Q: What does r²SCAN give for ε-Cu3Sn in Pmmn?
A: The electronic density of states near the Fermi level (within about 0.2 eV) is 0.257 states/eV per atom.

Q: What does GGA-PBEsol give for the (001) surface plane of CaBi₂ in Cmcm, #63 (slab thickness = 6.8 Å)?
A: The electronic density of states near the Fermi level (within about 0.2 eV) is 0.962 states/eV per atom.

Task: estimate the GGA-PBE result for the (110) surface plane of Fe₂CoNi in P4/mmm, #123 (slab thickness = 8.1 Å) (remark: doubtful: the cells may differ in a second way, such as a distortion that only some of them made, so their differences needn't come from the stated change).
Answer: electronic density of states near the Fermi level (within about 0.2 eV) 0.780 states/eV per atom, near-EF spin polarization -61.52 % and highest spin moment of any atom 2.898 μ_B

Task: estimate the rev-vdW-DF2 result for HfTaNbC3 in Imm2.
Answer: electronic density of states near the Fermi level (within about 0.2 eV) 0.290 states/eV per atom

Q: What does GGA-PBE give for the (100) surface of LaScSi in I4/mmm (8.7 Å film)?
A: The electronic density of states near the Fermi level (within about 0.2 eV) is 1.493 states/eV per atom.

Q: What does GGA-PBE give for the (11-20) surface plane of WC-type tantalum monocarbide (slab thickness = 10.7 Å)?
A: The electronic density of states near the Fermi level (within about 0.2 eV) is 0.612 states/eV per atom.

Q: What does GGA-PBEsol give for WC-type NbN in P-6m2?
A: The electronic density of states near the Fermi level (within about 0.2 eV) is 0.118 states/eV per atom.

Task: estimate the vdW-DF-C09 result for a nanosheet of TaSnSe₄ in P2/m, #10 (1 ML).
Answer: electronic density of states near the Fermi level (within about 0.2 eV) 0.449 states/eV per atom

Task: estimate the GGA-PBEsol result for the (111) surface plane of MnCo₃ in Pm-3m, #221 (slab thickness = 7.9 Å) (remark: doubtful).
Answer: electronic density of states near the Fermi level (within about 0.2 eV) 1.815 states/eV per atom

Q: What does GGA-PBE give for the (100) surface plane of Ni₂GaAs in Pmn2₁, #31 (slab thickness = 5.2 Å)?
A: The electronic density of states near the Fermi level (within about 0.2 eV) is 0.685 states/eV per atom.

Task: estimate the GGA-PBEsol result for the (010) surface of Sn3Te2 in P21/m (8.1 Å film) (remark: doubtful).
Answer: electronic density of states near the Fermi level (within about 0.2 eV) 0.316 states/eV per atom

Q: What does r²SCAN give for sodium iron arsenide (NaFeAs) in P4/nmm, #129 (remark: doubtful)?
A: The electronic density of states near the Fermi level (within about 0.2 eV) is 0.462 states/eV per atom.